Calculated properties

Formula & Case & Theory & Remark & log10 of net reaction events per site per second at 150 °C, disregarding competing reactions & log10 of net reaction events per site per second at 250 °C, disregarding competing reactions & log10 of net reaction events per site per second at 350 °C, disregarding competing reactions \\
\hline
amorphous SiO2 film surface with an areal OH density of 4.1/nm² & reaction Ru(dmbd)(CO)3 → Ru(dmbd)(CO)2* + CO (Ru(dmbd)(CO)3 = tricarbonyl(2,3-dimethylbutadiene)ruthenium) at a full inhibitor layer of trimethoxy(propyl)silane (bound by Si(nPr)(OMe)3 + H* → SiC5H13O2* + CH4O; 2.8 per nm²), 1.45 nm² cell, gas at 10 Pa & transition-state theory on HSE06-D3(BJ)//r2SCAN+rVV10 & not checked against measurements; from a constrained structure, not a true saddle; one patch of a glass that a learned potential made; the final products' energy is unknown; the slab has a lower form; with estimated vibrations & -60.7 & -49.8 & -42.4 \\